As measured, InS (Pnnm) has a formation enthalpy of -138.1 kJ/mol (298.15 K). r2SCAN meta-GGA predicts that InS (I4/mmm, No. 139) has a ΔEf of -0.66 eV per atom.
r²SCAN+rVV10 predicts that KGe3P3 (C2/m, No. 12) has a ΔEf of -0.23 eV per atom.
r²SCAN+rVV10 gives AgAuTe4 (P2/c) a ΔEf of -0.08 eV per atom.
r²SCAN+rVV10 gives Ag2TiSbSe4 (Imma) a ΔEf of -0.50 eV per atom.
r²SCAN+rVV10 predicts that Ac4AsP3 (Pm-3m, No. 221) has a ΔEf of -1.75 eV per atom.
r2SCAN meta-GGA predicts that Hf3CdB4Bi (P3m1, No. 156) has a ΔEf of -0.68 eV per atom.
r2SCAN meta-GGA gives TmCo2Si2 (I4/mmm) a ΔEf of -0.78 eV per atom.
HSE06+D3 gives Ga2TeSe (P63mc) a ΔEf of -0.50 eV per atom.
r2SCAN meta-GGA gives Ta4TiSi2Sb (I4/mcm, No. 140) a ΔEf of -0.54 eV per atom.
r2SCAN meta-GGA predicts that NaSi13C12H9 (P1, No. 1) has a ΔEf of -0.21 eV per atom.
r2SCAN meta-GGA predicts that RuNiP (P-62m, No. 189) has a ΔEf of -0.50 eV per atom.
r2SCAN meta-GGA predicts that Ta7N9 (C2/m, No. 12) has a ΔEf of -1.25 eV per atom.
r2SCAN meta-GGA gives Mg15Si (P-6m2, No. 187) a ΔEf of 0.03 eV per atom.
r2SCAN meta-GGA predicts that Mg16Sb8N23F (P1, No. 1) has a ΔEf of -0.61 eV per atom.
r2SCAN meta-GGA predicts that ZnCdMgBi2Br12 (P312, No. 149) has a ΔEf of -1.04 eV per atom.
r²SCANh gives NaBe7Ge7PN16 (P1) a ΔEf of -0.69 eV per atom.